When the (10-11) surface of GeSb2Te4 (R-3m) (11.0 Å film) is calculated with GGA-PBEsol, the surface energy is 0.34 J/m2. We ran LDA on the (0 0 1) surface of Ag1 O4 Tc1 (I41/a, No. 88) (11.1 Å thick film) and found that its surface energy is 0.39 J/m2. We ran PET-OMat-S (machine-learned potential) on the (1 0 0) surface of Ni1 Sb2 (Pnnm, No. 58) (13.1 Å thick film) and found that its surface energy is 0.97 J/m2. We ran GGA-PBEsol on the (0 0 1) surface of cubic CsO4Cl (12.1 Å thick film) and found that its surface energy is 0.09 J/m2. We ran LDA on the (11-20) surface of wurtzite CdS (10.3 Å thick film) and found that its surface energy is 0.50 J/m2. When the (1 0 0) surface of Hf1 Si2 (Fddd, No. 70) (5.0 Å thick film) is calculated with PET-MAD-S 1.6 (machine-learned potential), the surface energy is 2.01 J/m2. We ran r²SCAN on the (0 1 0) surface of monoclinic NbTe2 (C2/m, No. 12) (7.3 Å thick film) (remark: doubtful: it includes the strain energy of another functional's geometry) and found that its surface energy is 0.55 J/m2. When the (11-20) surface of MnPdTe2 (P-3m1) (6.2 Å film) is calculated with GGA-PBEsol, the surface energy is 0.62 J/m2. We ran MEAM (force field) on the (110) surface of CoCu2 (I4/mmm) (8.7 Å film) and found that its surface energy is 1.57 J/m2. When the (0 1 0) surface of Al1 As1 Ga2 P2 (Cm, No. 8) (5.9 Å thick film) is calculated with GGA-PBEsol, the surface energy is 0.91 J/m2. We ran PBE+rVV10L on the (1 1 0) surface of S4 Sn1 Ti1 (Imma, No. 74) (10.2 Å thick film) (remark: doubtful: it includes the strain energy of another functional's geometry) and found that its surface energy is 0.38 J/m2. When the (10-10) surface of N1 W1 (P63mc, No. 186) (5.0 Å thick film) is calculated with GGA-PBEsol, the surface energy is 1.40 J/m2. We ran PET-MAD-S 1.6 (machine-learned potential) on the (0 1 0) surface of cotunnite-type CaF2 (7.1 Å thick film) and found that its surface energy is 0.71 J/m2. When CaF2 (Fm-3m) is measured, the surface energy is 0.45 J/m² (experimental). We ran r2SCAN+rVV10 on the (11-20) surface of Ag1 Al2 Ni1 (R-3m, No. 166) (5.6 Å thick film) (remark: doubtful: it includes the strain energy of another functional's geometry) and found that its surface energy is 1.57 J/m2. We ran MACE-MPA-0 (machine-learned potential) on the (11-20) surface of C1 Ge2 Si2 Sn1 (P3m1, No. 156) (5.7 Å thick film) (remark: doubtful: the cell's symmetry or starting geometry may have kept it from a lower structure) and found that its surface energy is 0.90 J/m2. We ran GGA-PBEsol on the (10-10) surface of NiAs-type VP (8.0 Å thick film) and found that its surface energy is 1.90 J/m2.